monoclinic C$_8$H$_{17}$NO$_2$ [P2$_1$, no. 4] was studied in r2SCAN+rVV10, where its electric field gradient V$_{zz}$ at N equals -2.86 ×10²¹ V/m², its EFG asymmetry (N) equals 0.80, its magnitude of C$_Q$(N) equals 1.41 MHz and its highest nuclear quadrupole resonance frequency of nitrogen equals 1.34 MHz.

Within r2SCAN meta-GGA, tetragonal NiIr$_5$Ga$_4$ [P4/mmm, no. 123] is found to have an electric field gradient V$_{zz}$ at Ni of -3.16 ×10²¹ V/m², an EFG asymmetry (Ni) of 0.00, a magnitude of C$_Q$(Ni) of 12.4 MHz and a highest nuclear quadrupole resonance frequency of nickel of 6.19 MHz.

monoclinic ScPd$_4$Ag [C2/m, no. 12] was studied in r2SCAN meta-GGA, where its electric field gradient V$_{zz}$ at Sc equals 1.43 ×10²¹ V/m², its EFG asymmetry (Sc) equals 0.38, its magnitude of C$_Q$(Sc) equals 7.61 MHz, its highest nuclear quadrupole resonance frequency of scandium equals 1.61 MHz, its electric field gradient V$_{zz}$ at Ag equals 8.11 ×10²¹ V/m² and its EFG asymmetry (Ag) equals 0.32.

Within r2SCAN+rVV10, tetragonal Cs$_{10}$Po$_4$Se [I4/m, no. 87] is found to have an electric field gradient V$_{zz}$ at Po of 1.33 ×10²¹ V/m², an EFG asymmetry (Po) of 0.88, an electric field gradient V$_{zz}$ at Se of 0.063 ×10²¹ V/m² and an EFG asymmetry (Se) of 0.00.

hexagonal Ti$_2$Fe$_3$Al [P6$_3$/mmc, no. 194] was studied in r2SCAN meta-GGA, where its electric field gradient V$_{zz}$ at Ti equals -0.44 ×10²¹ V/m², its EFG asymmetry (Ti) equals 0.00, its magnitude of C$_Q$(Ti) equals 2.65 MHz, its highest nuclear quadrupole resonance frequency of titanium equals 0.569 MHz, its electric field gradient V$_{zz}$ at Fe equals -5.78 ×10²¹ V/m² and its EFG asymmetry (Fe) equals 0.19.

Within r2SCAN+rVV10, trigonal FrRb$_2$At$_3$ [P-3m1, no. 164] is found to have an electric field gradient V$_{zz}$ at Fr of -6.15 ×10²¹ V/m², an EFG asymmetry (Fr) of 0.00, an electric field gradient V$_{zz}$ at Rb of 0.46 ×10²¹ V/m², an EFG asymmetry (Rb) of 0.00, a magnitude of C$_Q$(Rb) of 1.47 MHz and a highest nuclear quadrupole resonance frequency of rubidium of 0.737 MHz.

tetragonal Ba$_2$CuAu$_3$Ge$_4$ [P-4m2, no. 115] was studied in r2SCAN meta-GGA, where its electric field gradient V$_{zz}$ at Ba equals 3.45 ×10²¹ V/m², its EFG asymmetry (Ba) equals 0.20, its magnitude of C$_Q$(Ba) equals 19.7 MHz, its highest nuclear quadrupole resonance frequency of barium equals 9.90 MHz, its electric field gradient V$_{zz}$ at Cu equals -0.32 ×10²¹ V/m² and its EFG asymmetry (Cu) equals 0.00.

Within r2SCAN+rVV10, orthorhombic RbH$_2$SI [Pmma, no. 51] is found to have an electric field gradient V$_{zz}$ at Rb of 3.85 ×10²¹ V/m², an EFG asymmetry (Rb) of 0.10, a magnitude of C$_Q$(Rb) of 12.4 MHz, a highest nuclear quadrupole resonance frequency of rubidium of 6.22 MHz, an electric field gradient V$_{zz}$ at H of 1.91 ×10²¹ V/m² and an EFG asymmetry (H) of 0.15.

YPt3B [P4mm] was studied in r2SCAN meta-GGA, where its electric field gradient V$_{zz}$ at Y equals 2.26 ×10²¹ V/m², its EFG asymmetry (Y) equals 0.00, its electric field gradient V$_{zz}$ at B equals -0.83 ×10²¹ V/m², its EFG asymmetry (B) equals 0.00, its magnitude of C$_Q$(B) equals 0.814 MHz and its highest nuclear quadrupole resonance frequency of boron equals 0.407 MHz.

Nd3Te4 [I-43d] was studied in r2SCAN+rVV10, where its electric field gradient V$_{zz}$ at Te equals 3.26 ×10²¹ V/m² and its EFG asymmetry (Te) equals 0.00.

Within r2SCAN+rVV10, triclinic SrTa$_4$S$_8$ [P-1, no. 2] is found to have an electric field gradient V$_{zz}$ at Sr of -8.00 ×10²¹ V/m², an EFG asymmetry (Sr) of 0.47, a magnitude of C$_Q$(Sr) of 59.0 MHz and a highest nuclear quadrupole resonance frequency of strontium of 9.66 MHz.

Within r2SCAN meta-GGA, tetragonal Ru$_4$Al$_3$B$_2$ [P4/mmm, no. 123] is found to have an electric field gradient V$_{zz}$ at B of 0.47 ×10²¹ V/m², an EFG asymmetry (B) of 0.72, a magnitude of C$_Q$(B) of 0.460 MHz and a highest nuclear quadrupole resonance frequency of boron of 0.249 MHz.

Within r2SCAN meta-GGA, orthorhombic V$_2$CoRh$_5$ [Pbam, no. 55] is found to have an electric field gradient V$_{zz}$ at V of -0.42 ×10²¹ V/m², an EFG asymmetry (V) of 0.22, a magnitude of C$_Q$(V) of 0.534 MHz, a highest nuclear quadrupole resonance frequency of vanadium of 0.114 MHz, an electric field gradient V$_{zz}$ at Co of -3.16 ×10²¹ V/m² and an EFG asymmetry (Co) of 0.22.

Within r2SCAN meta-GGA, triclinic V$_6$ZnGa$_2$ [P-1, no. 2] is found to have an electric field gradient V$_{zz}$ at Zn of -3.77 ×10²¹ V/m², an EFG asymmetry (Zn) of 0.95, a magnitude of C$_Q$(Zn) of 11.1 MHz, a highest nuclear quadrupole resonance frequency of zinc of 2.97 MHz, an electric field gradient V$_{zz}$ at Ga of -6.22 ×10²¹ V/m² and an EFG asymmetry (Ga) of 0.48.

Within r2SCAN meta-GGA, apatite-type Ca$_5$V$_3$O$_{12}$Cl is found to have an electric field gradient V$_{zz}$ at V of -3.36 ×10²¹ V/m², an EFG asymmetry (V) of 0.37, a magnitude of C$_Q$(V) of 4.22 MHz, a highest nuclear quadrupole resonance frequency of vanadium of 0.892 MHz, an electric field gradient V$_{zz}$ at Cl of -0.51 ×10²¹ V/m² and an EFG asymmetry (Cl) of 0.00.

Within r2SCAN+rVV10, rhombohedral ordered LaSe$_{0.5}$S$_{0.5}$ [R-3m, no. 166] is found to have an electric field gradient V$_{zz}$ at S of 0.12 ×10²¹ V/m², an EFG asymmetry (S) of 0.00, a magnitude of C$_Q$(S) of 0.200 MHz and a highest nuclear quadrupole resonance frequency of sulfur of 0.100 MHz.

orthorhombic Rb$_2$UOS$_3$ [Immm, no. 71] was studied in r2SCAN+rVV10, where its electric field gradient V$_{zz}$ at Rb equals -2.10 ×10²¹ V/m², its EFG asymmetry (Rb) equals 0.49, its magnitude of C$_Q$(Rb) equals 6.78 MHz, its highest nuclear quadrupole resonance frequency of rubidium equals 3.52 MHz, its electric field gradient V$_{zz}$ at U equals -28.3 ×10²¹ V/m² and its EFG asymmetry (U) equals 0.88.

orthorhombic SmRhZn [Pnma, no. 62] was studied in r2SCAN meta-GGA, where its electric field gradient V$_{zz}$ at Rh equals -8.12 ×10²¹ V/m², its EFG asymmetry (Rh) equals 0.80, its electric field gradient V$_{zz}$ at Zn equals -2.12 ×10²¹ V/m², its EFG asymmetry (Zn) equals 0.53, its magnitude of C$_Q$(Zn) equals 6.25 MHz and its highest nuclear quadrupole resonance frequency of zinc equals 1.79 MHz.

hexagonal NbRhZn [P-62m, no. 189] was studied in r2SCAN meta-GGA, where its electric field gradient V$_{zz}$ at Nb equals -3.85 ×10²¹ V/m², its EFG asymmetry (Nb) equals 0.46, its magnitude of C$_Q$(Nb) equals 29.8 MHz, its highest nuclear quadrupole resonance frequency of niobium equals 4.87 MHz, its electric field gradient V$_{zz}$ at Zn equals 3.27 ×10²¹ V/m² and its EFG asymmetry (Zn) equals 0.31.

CsTe2Se [P-1] was studied in r2SCAN+rVV10, where its electric field gradient V$_{zz}$ at Cs equals -1.71 ×10²¹ V/m², its EFG asymmetry (Cs) equals 0.85, its magnitude of C$_Q$(Cs) equals 0.142 MHz, its highest nuclear quadrupole resonance frequency of cesium equals 0.028 MHz, its electric field gradient V$_{zz}$ at Se equals 42.5 ×10²¹ V/m² and its EFG asymmetry (Se) equals 0.31.

Within r2SCAN+U+rVV10, trigonal TlCuNpBr$_6$ [P-31c, no. 163] is found to have an electric field gradient V$_{zz}$ at Br of -11.5 ×10²¹ V/m², an EFG asymmetry (Br) of 0.41, a magnitude of C$_Q$(Br) of 86.1 MHz and a highest nuclear quadrupole resonance frequency of bromine of 44.3 MHz.

Within r2SCAN meta-GGA, monoclinic Mg$_2$Ag$_7$Sn$_2$ [C2/m, no. 12] is found to have an electric field gradient V$_{zz}$ at Mg of 1.19 ×10²¹ V/m², an EFG asymmetry (Mg) of 0.57, a magnitude of C$_Q$(Mg) of 5.75 MHz, a highest nuclear quadrupole resonance frequency of magnesium of 1.63 MHz, an electric field gradient V$_{zz}$ at Sn of 7.08 ×10²¹ V/m² and an EFG asymmetry (Sn) of 0.23.

Sb2TeSe2 [R3m] was studied in r2SCAN+rVV10, where its electric field gradient V$_{zz}$ at Te equals 0.99 ×10²¹ V/m² and its EFG asymmetry (Te) equals 0.00.

orthorhombic CuInHfTe$_2$S [Cmcm, no. 63] was studied in r2SCAN meta-GGA, where its electric field gradient V$_{zz}$ at Te equals 11.4 ×10²¹ V/m², its EFG asymmetry (Te) equals 0.19, its electric field gradient V$_{zz}$ at S equals 2.57 ×10²¹ V/m², its EFG asymmetry (S) equals 0.11, its magnitude of C$_Q$(S) equals 4.31 MHz and its highest nuclear quadrupole resonance frequency of sulfur equals 2.16 MHz.